Calculated properties

TASK predicts that a near-interfacial V_Si center in an Al₂O₃-on-Si(001) stack (1.8 Å into the Si from interface 2, the lower (001) face of Si against Al2O3, at a site bonded to 4 Si) (remark: one site in one model; a nearby site is lower; a lower state of another sort isn't counted; the defect moves or rebonds away from this site; includes a wider rearrangement of the stack; the carrier is trapped on other atoms nearby; the same calculation in HSE06 missed its lab check) has an effective Hubbard correlation energy U of the defect at charge 0 of 2.45 eV and an effective Hubbard correlation energy U of the defect at charge -1 of 0.02 eV.

harmonic transition-state theory on rev-vdW-DF2 predicts that the reaction CH3CH(CH3)OH* → CH3C(CH3)OH* + H* on Ir(111) precovered with 2.9 PF3 per nm² (1.03 nm² cell) (remark: this method missed its lab check on clean surfaces' barriers; any barrier to entering the layer is left out; may be too fast, as any rise to the separated fragments isn't counted) has a log10 of the reactive sticking probability at 300 °C, assuming no blocking by the layer of -0.8.

DFT (r2SCAN) gives a N–O defect pair (N_P–O_P) in 3C-gallium monophosphide (defect charge of -1) a net atomic charge from Bader analysis for one P atom 4.6 Å from the center of the defect of -0.77 e, a P Bader charge (mean of 2 atoms, 4.9 Å from defect centre) of -0.81 e, a net atomic charge from Bader analysis for one P atom 5.1 Å from the center of the defect of -0.81 e, a net atomic charge from Bader analysis for one Ga atom 5.2 Å from the center of the defect of 0.79 e, a net atomic charge from Bader analysis for one Ga atom 5.3 Å from the center of the defect of 0.78 e and a net atomic charge from Bader analysis for one P atom 5.6 Å from the center of the defect of -0.80 e.

hybrid DFT (HSE06) gives a Li–Zn defect pair (Li_Zn–Zn_Ga) in monoclinic indium gallium zinc oxide [P2/m, no. 10] (Ga and Zn ordered in rows, charge -1, spin 1/2, about C1 symmetry, nucleus: O with 1 Li at 1.95 Å and 3 In at 2.12 to 2.14 Å, 2.81 Å from the atom with the most spin) a PAW-sphere p spin population of the atom of 0.026 electrons.

r2SCAN+rVV10 gives a surface Zn atom (bonded to 3 O, and to C of the adsorbate; 1.0 Å below the adsorbate-free surface's top heavy atom) beside reacted AlEt3 (split into C4H10Al (on O) and C2H5 (on Zn)) on (0001) face of wurtzite-structure ZnO after hydroxylation, carrying 5.6 OH bridges per nm² (adsorbate coverage of 0.92 per nm²) (remark: the slab has an unscreened polarization field; other products may be lower) a smallest bond length d(Zn–O) of 2.03 Å, a longest Zn–O bond length of 2.04 Å and a Zn–C(ads) bond length of 2.00 Å.

TASK on r2SCAN geometries predicts that diamond-structure Ge (Fd-3m) in which S replaces 1.56% of the atoms (N_S = 6.8×10²⁰ cm⁻³) (periodic arrangement of neutral dopant atoms, undoped bulk r2SCAN cell dimensions, without spin-orbit coupling, E_CBM evaluated at L) (remark: not checked against measurements; its carriers are neither clearly free nor bound) has an impurity scattering potential for electrons (rms matrix element times cell volume) at q = 0.96 Å⁻¹ and 0.02 eV from the conduction band edge of 220 eV Å³.

HSE06//r2SCAN+rVV10 predicts that the reaction OH(surface) + 1/2 F2(g) → F(surface) + 1/2 O2(g) + 1/2 H2(g) on hydroxylated monoclinic ZrO₂(001) surface bearing 7.5 bridging OH/nm², after 0.9 OH/nm² were substituted by F (1.07 nm^2 surface supercell) (remark: not checked against measurements) has an average reaction energy from zero to this coverage of -0.80 eV.

r2SCAN on r2SCAN+rVV10 geometries predicts that a Cl atom (bonded to Al; accepting an H bond from O; one of 3 alike) of intact adsorbed AlCl3 on hydroxyl-covered anatase TiO₂(001) with a terminal OH density of 4.7 × 10¹⁴ cm⁻² (adsorbate coverage of 0.78 per nm²) (remark: the real surface's full reconstruction is left out) has a ground-state q_Bader(Cl) of -0.79 e, a QTAIM charge of Cl in the presence of the core hole, including the hole's charge of 0.03 e, a ΔN_Bader of the adsorbate (core-hole state minus ground state, overestimates charge transfer) of 0.10 and a CLS_max − CLS_min for Cl 2p3/2 over like atoms (initial state) of 0.11 eV.

hybrid DFT (HSE06) gives an O vacancy with added 2 F near the interface of amorphous La2O3 on amorphous SiO2 (0.5 Å into the amorphous La2O3 from interface 1) (remark: one site in one model; this method missed its lab check) an isotropic Si-29 hyperfine coupling constant of the atom with the largest spin density, charge state -1 of -959.9 MHz.

RPBE on r2SCAN geometries gives Pt replacing N (Pt_N) in trigonal divanadium nitride [P3̄1m, no. 162] (energetically preferred site among the inequivalent ones) (remark: not checked against measurements) a solution energy of Pt relative to bulk Pt and N₂ of 5.63 eV.

HSE06-D3(BJ)//r2SCAN+rVV10 with a CCSD(T) cluster correction predicts that the reaction O-H* + BCl3 + H2O → O-BCl2* + HCl + H2O (first ligand exchange) on α-cristobalite SiO2(101) with 4.9 single silanols per nm² (1.63 nm² cell) (remark: not checked against measurements) has a co-adsorption energy of both molecules before reaction, negative if bound of -1.48 eV, a reaction energy from separated reactants to separated products of -0.74 eV, a relative energy of the adsorbed product state before desorption (separated reactants = 0) of -1.32 eV and a ΔE_des of both gas products of 0.58 eV.

RPBE//r2SCAN+rVV10 gives the reaction Pb(C2H5)2* → Pb vacancy + Pb(C2H5)2(g) at a top Pb atom (originally bonded to 7 F) on β-PbF2(111) (1.35 nm² cell) (remark: not checked against measurements; a state may be metastable; includes a rearrangement of the surface; may include a rearrangement of the surface; the vacancy's form may be peculiar to r2SCAN+rVV10) a ΔE_des of the etch product of 0.18 eV.